Compound & Symmetry & Case & Functional & Result \\
\hline
2H-tungsten disulphide & - & +0.75% strain applied along the [11-20] axis & r²SCAN+D3(BJ) & strain-induced change in total energy 0.717 meV/atom; uniaxial normal stress (compression negative) 1.768 GPa \\
rhombohedral B2PSb & R3m & +3% biaxial strain parallel to (11-20) & PBEsol+D3 & strain-induced change in total energy 25.50 meV/atom; mean in-plane stress σ_∥ (positive = tensile) 8.680 GPa \\
PbTe & P63/mmc & +2.4% biaxial strain in the (11-20) plane & TM & strain-induced change in total energy 7.394 meV/atom; mean in-plane stress σ_∥ (positive = tensile) 1.475 GPa \\
orthorhombic ScGaAl2N4 & Pmm2 & under biaxial strain of +2% in the (001) plane, other dimensions fixed & mBEEF & strain-induced change in total energy 10.27 meV/atom; mean in-plane stress σ_∥ (positive = tensile) 7.612 GPa \\
monoclinic Mg2BeHgZn2Te6 & C2 & shear strain of +2.25% between the [100] and [010] directions & r2SCAN meta-GGA & strain-induced change in total energy 1.193 meV/atom; τ 0.563 GPa \\
monoclinic SrAgO2 & C2/m & -1.2% strain applied along the [001] axis & r²SCAN+D3(BJ) & strain-induced change in total energy 0.619 meV/atom; uniaxial normal stress (compression negative) -1.082 GPa \\
trigonal Al2PSb & P3m1 & +3% strain along [11-20], no Poisson relaxation & DFT (PBEsol) & strain-induced change in total energy 7.414 meV/atom; uniaxial normal stress (compression negative) 3.163 GPa \\
K4InI3Br2 & C2/m & +3% uniaxial strain along [010], other dimensions held & r2SCAN meta-GGA & strain-induced change in total energy 3.411 meV/atom; uniaxial normal stress (compression negative) 0.826 GPa \\
tetragonal Al4C2SSe & I-4 & shear strain of +3.6% between the [100] and [001] directions & TM & strain-induced change in total energy 5.945 meV/atom; τ 3.384 GPa \\
tetragonal Ca4PbTe5 & I4/mmm & shear strain of +1.8% between the [100] and [001] directions & DFT (PBEsol) & strain-induced change in total energy 0.519 meV/atom; τ 0.291 GPa \\
rock salt barium monotelluride & - & under biaxial strain of +3% in the (110) plane, other dimensions fixed & DFT (PBEsol) & strain-induced change in total energy 15.90 meV/atom; mean in-plane stress σ_∥ (positive = tensile) 1.957 GPa \\
rhombohedral Sn4GeSi3 & R3m & shear strain of +2.25% between the [1-100] and [0001] directions & HSE06 hybrid DFT & strain-induced change in total energy 1.428 meV/atom; τ 0.738 GPa \\